At the r2SCAN meta-GGA level, a W_Al center in AlN (defect charge of +3) shows an on-site force constant of W along the softest direction of 44.0 eV/Å², an intermediate principal value of the onsite force-constant tensor Φii of the tungsten atom of 53.4 eV/Å² and a W self-force constant along the stiffest principal axis of 53.4 eV/Å².